Task: estimate the DFT (r2SCAN) result for CsAuHgSe2 (Cmme).
Answer: elastic Debye temperature θ$_D$ 100.9 K

Task: estimate the MACE-MPA-0 (machine-learned potential) result for intermetallic Ti$_4$MnCo (Cmmm) (remark: without LO-TO splitting).
Answer: highest optical phonon frequency at Γ 274 cm-1

Task: estimate the HSEsol result for C$_4$HClN$_2$S$_2$ (P2$_1$/c) (at 0.5 GPa).
Answer: calculated minimum direct band gap 2.272 eV

Q: What does MACE-MPA-0 (machine-learned potential) give for hafnium chromium aluminum carbide (Hf$_2$Cr$_2$AlC$_3$) (P6$_3$/mmc)?
A: The C$_{44}$ is 147.6 GPa, the Poisson's ratio ν$_H$ in the Hill approximation is 0.221, the v$_L$ (polycrystal) is 6.173 km s⁻¹, the transverse elastic wave velocity in the polycrystal is 3.693 km s⁻¹ and the elastic Debye temperature θ$_D$ is 532.2 K.

Q: What does SCAN give for Mg3La3Pt2Pd (P-62m) (-1% biaxial strain in the (0001) plane)?
A: The electronic DOS in a window of about ±0.2 eV centered on the Fermi energy is 0.732 states/eV per atom.

Task: estimate the DFT (PBEsol) result for intermetallic HfFe$_4$Al (F$\bar{4}$3m) (AFM ↑↑↓↓).
Answer: average distance from each atom to its closest neighbor 2.500 Å

Q: What does DFT (r2SCAN) give for intermetallic NbCoNiAl (P4$_2$/mmc) (remark: doubtful)?
A: The net magnetic moment μ is 0.36 μB per atom.

Q: What does MACE-MPA-0 (machine-learned potential) give for Pb6SSeTe4 (Cm, #8) (-3% biaxial strain in (100), no Poisson relaxation)?
A: The strain-induced change in total energy is 20.35 meV atom⁻¹ and the half-trace of the in-plane stress tensor (compression negative) is -3.686 GPa.

Task: estimate the DFT (PBEsol) result for CsRbNaYCl$_6$ (F$\bar{4}$3m) (biaxial ε$_∥$ = -2.4%, (001) plane) (remark: doubtful).
Answer: orientationally averaged effective hole mass (harmonic average) 1.575 m_0

Q: What does SevenNet-0 (machine-learned potential) give for ordered Y$_2$GeSe$_{0.5}$S$_{0.5}$ (R3m)?
A: The lowest optical-branch frequency at the BZ center (negative for an imaginary mode) is 29.46 cm-1.

Q: What does hybrid DFT (HSE06) give for ordered Sr$_{0.5}$Ca$_{0.5}$Ti$_2$O$_5$ (P1) (biaxial ε$_∥$ = -3%, (100) plane)?
A: The calculated minimum direct band gap is 4.645 eV, the strain-induced change in total energy is 15.29 meV atom⁻¹ and the half-trace of the in-plane stress tensor (compression negative) is -6.192 GPa.

Q: What does SOGGA give for ordered Mg$_{0.5}$Cd$_{0.5}$Se (I$\bar{4}$2d)?
A: The formation energy is -0.82 eV/atom.

Task: estimate the DFT (r2SCAN) result for In2Al3P5 (R3m) (+1.5% biaxial strain in the (10-10) plane).
Answer: length of lattice vector c 49.73 Å, volumetric mass density 3.370 g cm⁻³, average distance from each atom to its closest neighbor 2.427 Å, distance from phosphorus to the closest atom in its first coordination shell 2.375 Å, largest P–ligand distance in the first coordination shell 2.586 Å and out-of-plane strain normal to (10$\bar{1}$0) -1.001 %

Task: estimate the DFT (PBEsol) result for K$_3$BP$_2$ (C2/c).
Answer: orientationally averaged effective hole mass (harmonic average) 1.169 m_0, arithmetic mean of the Voigt and Reuss shear moduli 8.32 GPa, Young's modulus (Voigt–Reuss–Hill average) 21.93 GPa, Poisson's ratio ν$_H$ in the Hill approximation 0.318 and v$_L$ (polycrystal) 4.083 km s⁻¹

Task: estimate the DFT (r2SCAN) result for CsKNaYCl6 (F-43m).
Answer: formation energy -2.42 eV/atom

Task: estimate the HSE03+SOC result for Pt$_2$GeSi$_2$ (P6$_3$/mmc).
Answer: electronic DOS in a window of about ±0.2 eV centered on the Fermi energy 0.257 states/eV per atom